Compound  Functional  Remark  Result
cubic AlAs(110) covered by hexagonal AgCoO2(10-10)  r2SCAN+rVV10 with HSE06 band edges  -  valence-band offset (AgCoO2 minus AlAs) -1.02 eV; conduction-band offset (AgCoO2 minus AlAs) -0.201 eV
cubic BP(110) covered by P-AuBr(001)  r2SCAN+rVV10 with HSE06 band edges  -  valence-band offset (AuBr minus BP) 0.222 eV; conduction-band offset (AuBr minus BP) 0.776 eV
hexagonal WSe2(0001) covered by tetragonal Si3Ge(110) [diamond structure (100)]  r2SCAN+rVV10 with HSE06 band edges  -  valence-band offset (Si3Ge minus WSe2) 0.592 eV; conduction-band offset (Si3Ge minus WSe2) 0.00128 eV
cubic Ge(100) covered by tetragonal LaCuOS(001)  r2SCAN+rVV10 with HSE06 band edges  -  valence-band offset (LaCuOS minus Ge) -0.770 eV; conduction-band offset (LaCuOS minus Ge) 1.42 eV
rhombohedral NaTmS2(0001) covered by rhombohedral RbErO2(10-14)  r2SCAN+rVV10 with HSE06 band edges  4f levels left out  valence-band offset (RbErO2 minus NaTmS2) -0.595 eV; conduction-band offset (RbErO2 minus NaTmS2) 1.33 eV
loellingite FeAs2(101) covered by monoclinic Ga4GeO8(001), fit 3  r2SCAN+rVV10 with HSE06 band edges  -  valence-band offset (Ga4GeO8 minus FeAs2) -3.29 eV; conduction-band offset (Ga4GeO8 minus FeAs2) -0.369 eV
tetragonal MgF2(110) covered by rhombohedral InGaZnO4(11-20)  r2SCAN+rVV10 with HSE06 band edges  -  valence-band offset (InGaZnO4 minus MgF2) 3.28 eV; conduction-band offset (InGaZnO4 minus MgF2) -3.36 eV
cubic MgSe(100) covered by cubic CeO2(111)  r2SCAN+rVV10 with HSE06 band edges  -  valence-band offset (CeO2 minus MgSe) -2.41 eV; conduction-band offset (CeO2 minus MgSe) -1.47 eV
tetragonal CuInS2(110) covered by monoclinic Cu2GeSe3(010)  r2SCAN+rVV10 with HSE06 band edges  -  valence-band offset (Cu2GeSe3 minus CuInS2) 0.739 eV; conduction-band offset (Cu2GeSe3 minus CuInS2) 0.0343 eV
trigonal CaMg2As2(10-11) covered by orthorhombic K2PtS2(011)  r2SCAN+rVV10 with HSE06 band edges  -  valence-band offset (K2PtS2 minus CaMg2As2) -0.707 eV; conduction-band offset (K2PtS2 minus CaMg2As2) -0.145 eV
tetragonal Bi2OS2(001) covered by cubic ScNiSb(100)  r2SCAN+rVV10 with HSE06 band edges  -  valence-band offset (ScNiSb minus Bi2OS2) 1.28 eV; conduction-band offset (ScNiSb minus Bi2OS2) 0.704 eV
monoclinic Gd3BiO3(20-1) covered by fluorite CaF2(111), fit 2  r2SCAN+rVV10 with HSE06 band edges  4f levels left out  valence-band offset (CaF2 minus Gd3BiO3) -8.42 eV; conduction-band offset (CaF2 minus Gd3BiO3) 0.447 eV
ferroelectric orthorhombic HfO2(110) covered by tetragonal AlGaAs2(100) [zincblende (110)]  r2SCAN+rVV10 with HSE06 band edges  -  valence-band offset (AlGaAs2 minus HfO2) 3.57 eV; conduction-band offset (AlGaAs2 minus HfO2) -0.718 eV
P63/mmc BN(0001) on P-4m2 CdZnTe2(100) [zincblende (110)]  r2SCAN+rVV10 with HSE06 band edges  -  valence-band offset (BN minus CdZnTe2) -1.79 eV; conduction-band offset (BN minus CdZnTe2) 2.20 eV
Fm-3m CaF2(111) on P4/nmm SnO(001), fit 2  r2SCAN+rVV10 with HSE06 band edges  -  valence-band offset (CaF2 minus SnO) -5.58 eV; conduction-band offset (CaF2 minus SnO) 3.67 eV
P63mc CdSe(11-20) on P4/mmm TlAlF4(001)  r2SCAN+rVV10 with HSE06 band edges  -  valence-band offset (CdSe minus TlAlF4) 1.43 eV; conduction-band offset (CdSe minus TlAlF4) -2.38 eV
rhombohedral CuInO2(11-20) covered by orthorhombic FeP2(010)  r2SCAN+rVV10 with HSE06 band edges  -  valence-band offset (FeP2 minus CuInO2) 0.0321 eV; conduction-band offset (FeP2 minus CuInO2) -0.0404 eV
perovskite CaSnO3(010) covered by anti-PbCl2-type Cs2S(001)  r2SCAN+rVV10 with HSE06 band edges  -  valence-band offset (Cs2S minus CaSnO3) 2.05 eV; conduction-band offset (Cs2S minus CaSnO3) 1.06 eV
I-42d AgGaS2(101) on I-42d CuInS2(101)  r2SCAN+rVV10 with HSE06 band edges  -  valence-band offset (AgGaS2 minus CuInS2) -0.544 eV; conduction-band offset (AgGaS2 minus CuInS2) 0.539 eV
trigonal SrZn2As2(0001) covered by GaSe(0001) [P63/mmc]  r2SCAN+rVV10 with HSE06 band edges  -  valence-band offset (GaSe minus SrZn2As2) -0.941 eV; conduction-band offset (GaSe minus SrZn2As2) -0.235 eV
cubic BP(110) covered by hexagonal BeO(11-20)  r2SCAN+rVV10 with HSE06 band edges  -  valence-band offset (BeO minus BP) -4.06 eV; conduction-band offset (BeO minus BP) 3.58 eV
rhombohedral LaAlO3(0001) covered by rhombohedral La4Ti3O12(0001)  r2SCAN+rVV10 with HSE06 band edges  -  valence-band offset (La4Ti3O12 minus LaAlO3) 0.908 eV; conduction-band offset (La4Ti3O12 minus LaAlO3) 0.160 eV
cubic LuNiSb(100) covered by stannite Cu2CdSnTe4(001)  r2SCAN+rVV10 with HSE06 band edges  -  valence-band offset (Cu2CdSnTe4 minus LuNiSb) -0.490 eV; conduction-band offset (Cu2CdSnTe4 minus LuNiSb) -0.321 eV
rhombohedral Sb2Te2Se(0001) covered by hexagonal CdS(0001)A  r2SCAN+rVV10 with HSE06 band edges  -  valence-band offset (CdS minus Sb2Te2Se) -0.839 eV; conduction-band offset (CdS minus Sb2Te2Se) 1.15 eV
monoclinic Te2O5(100) covered by cubic AlP(111)A, fit 2  r2SCAN+rVV10 with HSE06 band edges  -  valence-band offset (AlP minus Te2O5) 1.21 eV; conduction-band offset (AlP minus Te2O5) 0.138 eV
cubic Cu3VS4(110) covered by cubic PbS(110)  r2SCAN+rVV10 with HSE06 band edges  -  valence-band offset (PbS minus Cu3VS4) 0.350 eV; conduction-band offset (PbS minus Cu3VS4) -1.21 eV
trigonal MgO2H2(0001) covered by monoclinic ZnSiO3(100)  r2SCAN+rVV10 with HSE06 band edges  -  valence-band offset (ZnSiO3 minus MgO2H2) 1.12 eV; conduction-band offset (ZnSiO3 minus MgO2H2) 0.125 eV
chalcopyrite CaGeN2(100) covered by orthorhombic Sc2S3(001)  r2SCAN+rVV10 with HSE06 band edges  -  valence-band offset (Sc2S3 minus CaGeN2) 0.373 eV; conduction-band offset (Sc2S3 minus CaGeN2) -1.70 eV
P63mc CdBr2(0001) [4H polytype] on I4/mcm TlSe(100)  r2SCAN+rVV10 with HSE06 band edges  -  valence-band offset (CdBr2 minus TlSe) -2.43 eV; conduction-band offset (CdBr2 minus TlSe) 0.936 eV
hexagonal MoS2(0001) covered by hexagonal BN(0001)  r2SCAN+rVV10 with HSE06 band edges  -  valence-band offset (BN minus MoS2) -0.550 eV; conduction-band offset (BN minus MoS2) 3.52 eV
orthorhombic Ta3N5(110) covered by α-SnWO4(010)  r2SCAN+rVV10 with HSE06 band edges  -  valence-band offset (SnWO4 minus Ta3N5) 0.377 eV; conduction-band offset (SnWO4 minus Ta3N5) -0.0798 eV
cubic SrF2(111) covered by rhombohedral RbHoSe2(0001)  r2SCAN+rVV10 with HSE06 band edges  4f levels left out  valence-band offset (RbHoSe2 minus SrF2) 7.27 eV; conduction-band offset (RbHoSe2 minus SrF2) 0.760 eV